[DFT-r2SCAN] GaN (gallium(III) nitride) (P6₃mc, no. 186), Fe on Ga's site at the prismatic stacking fault on (11-20), with a shift of 1/2[1-101], charge 0 (remark: not checked against measurements): segregation energy (on the site nearest the fault plane, negative if bound) = -0.126 eV
[RPBE on r2SCAN geometries] Cu (Fm-3m), Ni on Cu's site at the intrinsic stacking fault on (111) (remark: not checked against measurements): segregation energy (on the site nearest the fault plane, negative if bound) = 0.023 eV, segregation energy (on the lowest site near the fault, negative if bound) = -0.004 eV
[PBEsol on r2SCAN geometries] Ru (P63/mmc), Ga on Ru's site at the I2 stacking fault on (0001) (remark: not checked against measurements; the reference site may not be converged): segregation energy (on the site nearest the fault plane, negative if bound) = -0.480 eV
[PBEsol on rescaled r2SCAN geometries (VASP)] SiC (F-43m), Te on Si's site at the intrinsic stacking fault on (111), charge 0 (remark: not checked against measurements; the charge may not stay on the guest; a lower structure may be missing): segregation energy (on the site nearest the fault plane, negative if bound) = 0.674 eV, segregation energy (on the lowest site near the fault, negative if bound) = 0.300 eV